Computed values

Compound & Space group & Case & Method & Remark & Result \\
\hline
Ti$_2$PtNiSi$_2$ & R3m, no. 160 & - & PET-OMat-S+D3(BJ) (machine-learned potential) & without LO-TO splitting & highest-frequency Γ mode without LO–TO splitting 351 1/cm \\
Ce$_6$IrO$_{12}$ & R$\bar{3}$, no. 148 & - & SevenNet-l3i5 (machine-learned potential) & - & frequency of the lowest Γ-point optical mode (negative values denote imaginary frequencies) 90.28 1/cm \\
CaCoPdGe2 & I-4m2 & - & DFT (PBEsol) & - & cell volume per atom 17.0 Å3/atom \\
K$_2$Fe$_2$Si$_2$O$_7$ & P$\bar{3}$1m, no. 162 & - & PBE+U & - & lattice parameter a 5.188 Å; c-axis length 6.731 Å \\
Nb2Co4AlGa & I-4m2 & - & DFT (r2SCAN) & - & crystal density 8.440 g/cm^3; nearest-neighbor distance averaged over all atoms 2.517 Å; lattice parameter a 5.537 Å; c-axis length 13.30 Å \\
NbZr$_3$Se$_5$Te$_3$ & P3m1, no. 156 & with the lattice vectors of NbMo$_3$Se$_5$Te$_3$ & rVV10 & - & near-Fermi-level density of states (DOS, window half-width ≈ 0.4 eV) 0.779 states/eV per atom \\
Pt$_{16}$ZrBi & C2/m, no. 12 & - & HSEsol & - & cell volume per atom 15.4 Å3/atom \\
Zn$_3$GaFeO$_6$ & R3m, no. 160 & - & DFT (PBEsol) & - & near-Fermi-level density of states (DOS, window half-width ≈ 0.4 eV) 0.214 states/eV per atom; spin polarisation in the vicinity of the Fermi level -66.45 %; largest single-site spin moment (m$_{max}$) 2.082 μ_B \\
Cs$_2$Rb$_2$HgSb$_2$ & R$\bar{3}$m, no. 166 & - & DFT (PBEsol) & - & harmonic mean of the directional hole effective masses 1.084 m₀ \\
indium gallium zinc oxide & R3m, no. 160 & applied [11$\bar{2}$0]–[1$\bar{1}$00] shear of +4.5% & mBJ & doubtful & harmonic mean of the directional hole effective masses 1.828 m₀ \\
LaVNO & P4/mmm, no. 123 & - & mTASK & - & net spin moment 0.00 μB per atom \\
C$_5$H$_9$Br$_4$Hg$_2$NO$_2$ & P1, no. 1 & - & HSE06+D3 & - & theoretical minimum vertical band gap 4.200 eV; harmonic mean of the directional hole effective masses 1.577 m₀ \\